According to r2SCAN meta-GGA, a Ga atom (bonded to 4 O; 3.96 Å from the defect) at interstitial H (charge -1; as a hydroxyl; nearest metals Zn at 2.5 Å, Ga at 2.8 Å, In at 2.9 Å, Zn at 3.0 Å and Ga at 3.1 Å) in a-InGaZnO$_4$ obtained at a quenching rate of 270 K ps⁻¹ (remark: not checked against measurements; a learned potential made the glass; metals trap two of the electrons, and in HSE06 such forms are almost never as stable as charge +1; includes a lasting rearrangement of the glass; without the cell's charged background, about 0.2 eV higher per unit of positive charge; with the core hole its sign may differ) has a Ga 1s BE shift (initial state only) vs. mean Ga BE of the defect-free film of -0.42 eV and an initial-state Ga 1s core-level binding energy shift relative to the same atom in the defect-free structure of -0.20 eV.